SiGe [P3m1], Sn_{Ge} (site 2 of 6), sublattice concentration 1/18 by LDA → ΔE_sub 0.44 eV
TiSe2, 2D sheet by r2SCAN → electronic density of states near the Fermi level (within about 0.4 eV) 0.188 states/eV per atom
AgAl [P-6m2], (11-20) surface plane, 4.5 Å slab by PBE → γ_surf 0.97 J m-2
InAlP2 [P-4m2], In_{P} (q = 0), cell size N_atoms = 32 by PBEsol → mean outward NN displacement Δr around the defect 0.163 Å, maximum atomic displacement in the host lattice 0.314 Å
CaMgC4 [Cm] by LAK → average electron effective mass 0.52 m_e
WMoC [Pna21] by MACE-MPA-0 (machine-learned potential) (remark: without LO-TO splitting) → highest phonon wavenumber at q = 0 (without LO–TO splitting) 611 1/cm
CLYC (Cs2LiYCl6), Rb_{Cs}, sublattice concentration 1/8 by LDA → ΔE_sub 0.36 eV
H4SnN2F2 [C2/m] by vdW-DF-C09 → average electron effective mass 0.40 m_e
SnSSe [P3m1], Bi substituting for Se, under -1.2% of biaxial strain in the (0001) plane, 1 in 9 by PBE+D3(BJ) (remark: doubtful: the moment doesn't fit the electron count, so bands are partly filled on this k-mesh) → total spin moment ms of the cell 0.539 μ_B, highest spin magnetic moment among all atomic sites 0.079 μ_B
ScGaAl2N4 [Cm] by PBEsol → a-axis length 11.74 Å, lattice parameter b 3.220 Å, cell parameter along the c axis 5.584 Å
In5P4As [R3m] by LDA → calculated widest gap in the density of states around EF 0.275 eV, calculated HOMO-LUMO energy gap ΔEHL 0.275 eV
MoSeTe [P-3m1], sheet, 1 layer by MACE-MPA-0+D3(BJ) (machine-learned potential) → formation energy per atom -0.35 eV/atom
CuAu-type NiPt, (101) surface plane, 8.7 Å slab by r2SCAN → magnetic moment per atom 0.71 μB/atom
ZrSnHf2Si4O16 [Immm], Hf_{Si} (q = 0) (site 2 of 2), 24-atom simulation cell, with respect to the elemental phases by LDA (remark: doubtful: it includes the strain energy of another functional's geometry) → ΔEf -3.11 eV
CsCl-type CsAu, (110) surface plane, 9.3 Å slab by PBE → CBM depth below vacuum 2.44 eV [expt.: CsAu (Pm-3m): electron affinity = 1.5 eV]
CdCu2 [I4/mmm], (110) surface, 10.9 Å film by PBE → electronic density of states near the Fermi level (within about 0.2 eV) 0.396 states/eV per atom